According to r²SCAN, orthorhombic RuCuZnGa (space group Pmmm) has a wavelength of the dip in reflectivity of 450 nm and a reflectivity at the dip of 37 %. At the r²SCAN level, tetragonal CaTaNbIr2 (space group I-4m2) shows a wavelength of the dip in reflectivity of 540 nm and a reflectivity at the dip of 41 %. At the r²SCAN level, tetragonal SrAu2GaAl (space group P4/nmm) shows a wavelength of the dip in reflectivity of 610 nm and a reflectivity at the dip of 61 %. At the r2SCAN+rVV10 level, BaAu2AsSe4 (space group I222) shows a wavelength of the dip in reflectivity of 430 nm and a reflectivity at the dip of 27 %. At the r²SCAN level, Sr4Pd3Si (space group Pmm2) shows a wavelength of the dip in reflectivity of 440 nm and a reflectivity at the dip of 37 %. According to r²SCAN, cubic Sr3Ir4Ge4 (space group I-43m) has a wavelength of the dip in reflectivity of 440 nm and a reflectivity at the dip of 32 %. According to r²SCAN, tetragonal LuCuSb2 (space group P4/nmm) has a wavelength of the dip in reflectivity of 520 nm and a reflectivity at the dip of 47 %. According to r2SCAN+rVV10, rhombohedral La8As3Te4S (space group R-3m) has a wavelength of the dip in reflectivity of 740 nm and a reflectivity at the dip of 9 %. According to r²SCAN, tetragonal Ru2NbIn (space group P4/mmm) has a wavelength of the dip in reflectivity of 430 nm and a reflectivity at the dip of 52 %. According to r²SCAN, V6CrSn (space group Pm-3) has a wavelength of the dip in reflectivity of 440 nm and a reflectivity at the dip of 56 %. According to r²SCAN, monoclinic SrCaPd (space group P21/c) has a wavelength of the dip in reflectivity of 400 nm and a reflectivity at the dip of 35 %. At the r²SCAN level, orthorhombic Ru3IrO8 (space group Immm) shows a wavelength of the dip in reflectivity of 500 nm and a reflectivity at the dip of 14 %. At the r²SCAN level, NbPd2Ag (space group P4/mmm) shows a wavelength of the dip in reflectivity of 470 nm and a reflectivity at the dip of 48 %. At the r²SCAN level, tetragonal Mg2Ni2Zn (space group P4/mbm) shows a wavelength of the dip in reflectivity of 440 nm and a reflectivity at the dip of 48 %. According to r²SCAN, Sc2CuIn (space group Fm-3m) has a wavelength of the dip in reflectivity of 410 nm and a reflectivity at the dip of 37 %. According to r²SCAN, trigonal ScMgAu2Al2 (space group P-3m1) has a wavelength of the dip in reflectivity of 510 nm and a reflectivity at the dip of 47 %. According to r²SCAN, HfNbSi (space group P4/nmm) has a wavelength of the dip in reflectivity of 550 nm and a reflectivity at the dip of 49 %. According to r²SCAN, rhombohedral Ca3Mg2Al7 (space group R-3m) has a wavelength of the dip in reflectivity of 660 nm and a reflectivity at the dip of 62 %. At the r²SCAN level, tetragonal Sr2AgZn (space group P4/mmm) shows a wavelength of the dip in reflectivity of 520 nm and a reflectivity at the dip of 41 %. According to r²SCAN, orthorhombic BaNiZrS3 (space group Cmcm) has a wavelength of the dip in reflectivity of 400 nm and a reflectivity at the dip of 23 %. According to r²SCAN, monoclinic Y4Ir2In5 (space group P2/m) has a wavelength of the dip in reflectivity of 430 nm and a reflectivity at the dip of 45 %. At the r²SCAN level, hexagonal CeRu3B2 (space group P6/mmm) shows a wavelength of the dip in reflectivity of 420 nm and a reflectivity at the dip of 47 %. According to r²SCAN, rhombohedral Sc4Co2NiIr (space group R-3m) has a wavelength of the dip in reflectivity of 530 nm and a reflectivity at the dip of 41 %. At the r²SCAN level, rhombohedral Mg3Ni2 (space group R-3) shows a wavelength of the dip in reflectivity of 510 nm and a reflectivity at the dip of 53 %.